Calculated properties

Compound	System	Functional	Remark	Result
gaseous IrCp(OH2)	name: aqua(cyclopentadienyl)iridium	ωB97M-V without VV10//ωB97X-D3(BJ)	a ground state's spin is unsure	net dipole moment 3.74 D
gaseous PtCl2	name: platinum dichloride	ωB97M-V without VV10//ωB97X-D3(BJ)	-	net dipole moment 0.00 D
an isolated pair of neutral B and Sb atoms	lowest electronic state found, positive if the Sb end is positive	scalar-relativistic r2SCAN	-	electric dipole moment at an internuclear distance of 0.9 Å 0.89 D; electric dipole moment at an internuclear distance of 1 Å 1.08 D; electric dipole moment at an internuclear distance of 1.1 Å 1.04 D; electric dipole moment at an internuclear distance of 1.2 Å 0.83 D; electric dipole moment at an internuclear distance of 1.3 Å 0.58 D; electric dipole moment at an internuclear distance of 1.4 Å 0.37 D
gaseous B(allyl)Me2	-	PBE0-D3(BJ)	-	permanent electric dipole moment 0.65 D; HOMO energy, E_HOMO -7.03 eV; theoretical HOMO-LUMO separation 6.74 eV; zero-point correction 385.1 kJ/mol; standard entropy S° at 298 K 379 J/(mol K); harmonic IR peak position of the most intense band 1329 cm-1
gaseous SiCl3(OCH2CF3)	-	PBE0-D3(BJ)	-	permanent electric dipole moment 1.63 D; HOMO energy, E_HOMO -9.55 eV; theoretical HOMO-LUMO separation 8.90 eV; zero-point correction 142.3 kJ/mol; standard entropy S° at 298 K 452 J/(mol K); harmonic IR peak position of the most intense band 1201 cm-1
pair of neutral Ca and W atoms in vacuum	lowest electronic state found, positive when W carries the partial positive charge	scalar-relativistic r2SCAN	-	electric dipole moment at an internuclear distance of 1.3 Å -0.27 D; electric dipole moment at an internuclear distance of 1.4 Å -1.05 D; electric dipole moment at an internuclear distance of 1.5 Å -1.75 D; electric dipole moment at an internuclear distance of 1.6 Å -2.46 D; electric dipole moment at an internuclear distance of 1.8 Å -3.92 D; electric dipole moment at an internuclear distance of 2 Å -5.00 D
gaseous Al(CH2tBu)Cl2	name: dichloro(neopentyl)aluminium	ωB97M-V without VV10//ωB97X-D3(BJ)	-	net dipole moment 2.76 D
gaseous Rh(allyl)2	name: bis(allyl)rhodium	ωB97M-V without VV10//ωB97X-D3(BJ)	-	net dipole moment 0.41 D
gaseous NbHF4	-	ωB97X-D3(BJ)	-	net dipole moment 0.09 D
gaseous Ru(C6H6)(C4H6)	name: (benzene)(butadiene)ruthenium	ωB97M-V without VV10//ωB97X-D3(BJ)	-	net dipole moment 2.37 D
gaseous NbCl4(OiPr)	-	PBE0-D3(BJ)	-	permanent electric dipole moment 4.78 D; HOMO energy, E_HOMO -8.53 eV; theoretical HOMO-LUMO separation 5.39 eV; zero-point correction 272.8 kJ/mol; standard entropy S° at 298 K 489 J/(mol K); harmonic IR peak position of the most intense band 1047 cm-1
gaseous SeOF3	name: trifluorooxoselenium	ωB97M-V without VV10//ωB97X-D3(BJ)	-	net dipole moment 1.44 D
gaseous Zn(C7H10N2)(acac)2 (C7H10N2 has SMILES CN(C)c1ccncc1)	from the crystal with space group Fdd2, 2 formula units per primitive cell	rev-vdW-DF2	-	permanent electric dipole moment (μ) 7.63 D; average Zn–O bond length 2.046 Å; average Zn–N bond length 2.060 Å
pair of neutral S and Nb atoms in vacuum	lowest electronic state found, positive when Nb carries the partial positive charge	scalar-relativistic r2SCAN	-	electric dipole moment at an internuclear distance of 0.5 Å -0.76 D; electric dipole moment at an internuclear distance of 0.6 Å -0.68 D; electric dipole moment at an internuclear distance of 0.7 Å 2.34 D; electric dipole moment at an internuclear distance of 0.8 Å 2.00 D; electric dipole moment at an internuclear distance of 0.9 Å -0.03 D; electric dipole moment at an internuclear distance of 1 Å 1.08 D
gaseous RhCp(C2H4)(CO)	-	PBE0-D3(BJ)	-	permanent electric dipole moment 2.03 D; HOMO energy, E_HOMO -5.89 eV; theoretical HOMO-LUMO separation 5.17 eV; zero-point correction 387.1 kJ/mol; standard entropy S° at 298 K 413 J/(mol K); harmonic IR peak position of the most intense band 2088 cm-1
gaseous MnCp(CO)2(NH3)	-	PBE0-D3(BJ)	-	permanent electric dipole moment 5.07 D; HOMO energy, E_HOMO -5.55 eV; theoretical HOMO-LUMO separation 4.66 eV; zero-point correction 374.0 kJ/mol; standard entropy S° at 298 K 430 J/(mol K); harmonic IR peak position of the most intense band 1993 cm-1
gaseous Zn(SiH3)Cl	-	ωB97X-D3(BJ)	-	net dipole moment 2.04 D
gaseous ScCl2(OMe)	-	PBE0-D3(BJ)	-	permanent electric dipole moment 3.37 D; HOMO energy, E_HOMO -8.58 eV; theoretical HOMO-LUMO separation 6.09 eV; zero-point correction 115.1 kJ/mol; standard entropy S° at 298 K 392 J/(mol K); harmonic IR peak position of the most intense band 1220 cm-1
pair of neutral Zn and As atoms in vacuum	lowest electronic state found, positive when As carries the partial positive charge	scalar-relativistic r2SCAN	-	electric dipole moment at an internuclear distance of 0.6 Å 0.13 D; electric dipole moment at an internuclear distance of 0.7 Å 0.38 D; electric dipole moment at an internuclear distance of 0.8 Å 0.35 D; electric dipole moment at an internuclear distance of 0.9 Å -0.08 D; electric dipole moment at an internuclear distance of 1 Å -0.40 D; electric dipole moment at an internuclear distance of 1.1 Å -0.15 D
gaseous Pb(C6H12NS2)2 (C6H12NS2 has SMILES CCN(C(=S)[S-])C(C)C)	from the crystal with space group C2/c, 2 formula units per primitive cell	rev-vdW-DF2	-	permanent electric dipole moment (μ) 3.28 D; average Pb–S bond length 2.781 Å
gaseous W(CO)4(PH3)	name: tetracarbonyl(phosphine)tungsten	ωB97M-V without VV10//ωB97X-D3(BJ)	-	net dipole moment 5.15 D
gaseous RuHF4	-	PBE0-D3(BJ)	-	permanent electric dipole moment 0.52 D; HOMO energy, E_HOMO -9.84 eV; theoretical HOMO-LUMO separation 4.15 eV; zero-point correction 43.4 kJ/mol; standard entropy S° at 298 K 338 J/(mol K); harmonic IR peak position of the most intense band 730 cm-1
pair of neutral Y and La atoms in vacuum	lowest electronic state found, positive when La carries the partial positive charge	scalar-relativistic r2SCAN	-	electric dipole moment at an internuclear distance of 2.4 Å 1.76 D
pair of neutral B and W atoms in vacuum	lowest electronic state found, positive when W carries the partial positive charge	scalar-relativistic r2SCAN	-	electric dipole moment at an internuclear distance of 1.6 Å 2.55 D; electric dipole moment at an internuclear distance of 1.8 Å 2.92 D
gaseous CH3CH2NHCH3	-	ωB97X-D3(BJ)	-	net dipole moment 1.01 D
pair of neutral Al and Cs atoms in vacuum	lowest electronic state found, positive when Cs carries the partial positive charge	scalar-relativistic r2SCAN	-	electric dipole moment at an internuclear distance of 1.2 Å 4.96 D; electric dipole moment at an internuclear distance of 1.3 Å 4.98 D; electric dipole moment at an internuclear distance of 1.4 Å 5.19 D; electric dipole moment at an internuclear distance of 1.5 Å 5.50 D; electric dipole moment at an internuclear distance of 1.6 Å 5.83 D; electric dipole moment at an internuclear distance of 1.8 Å 6.34 D
pair of neutral Si and Mo atoms in vacuum	lowest electronic state found, positive when Mo carries the partial positive charge	scalar-relativistic r2SCAN	-	electric dipole moment at an internuclear distance of 1.8 Å 1.17 D; electric dipole moment at an internuclear distance of 2 Å 1.73 D; electric dipole moment at an internuclear distance of 2.2 Å 2.19 D
gaseous SH(NEt2)	name: (diethylamido)hydridosulfur	ωB97M-V without VV10//ωB97X-D3(BJ)	-	net dipole moment 1.64 D
gaseous Mo(C12H21N2)2(NtBu)O (C12H21N2 has SMILES Cc1c(C(C)(C)C)n[n-]c1C(C)(C)C)	from the crystal with space group P-1, 4 formula units per primitive cell	rev-vdW-DF2	-	permanent electric dipole moment (μ) 2.63 D; average Mo–O bond length 1.714 Å; average Mo–N bond length 2.076 Å
gaseous Hf(OSi(NH2)3)(CH3)Cp2	-	ωB97X-D3(BJ)	-	net dipole moment 0.73 D
an isolated pair of neutral Cu and Ge atoms	lowest electronic state found, positive if the Ge end is positive	scalar-relativistic r2SCAN	-	electric dipole moment at an internuclear distance of 0.6 Å 1.27 D; electric dipole moment at an internuclear distance of 0.7 Å 0.25 D; electric dipole moment at an internuclear distance of 0.8 Å -0.36 D; electric dipole moment at an internuclear distance of 0.9 Å -0.91 D; electric dipole moment at an internuclear distance of 1 Å 0.67 D; electric dipole moment at an internuclear distance of 1.1 Å 0.43 D
gaseous Al(SiH2Cl)Cl2	-	ωB97X-D3(BJ)	-	net dipole moment 1.29 D